1. magnesium silver gold sulfide (Mg2AgAuS4) (Cmmm, No. 65): MS1 (remark: doubtful: it includes the strain energy of another functional's geometry) enthalpy of formation -0.70 eV per atom
2. Co2Pd2GeSi (P4mm, No. 99): hybrid DFT (HSE06) (remark: doubtful) enthalpy of formation -0.26 eV per atom
3. In5GaP4Sb2 (Pm, No. 6): DFT (PBEsol) enthalpy of formation -0.14 eV per atom
4. V-Nb-Ga compound V4NbGa3 (I4/mmm, No. 139): PET-OMat-S (machine-learned potential) enthalpy of formation -0.10 eV per atom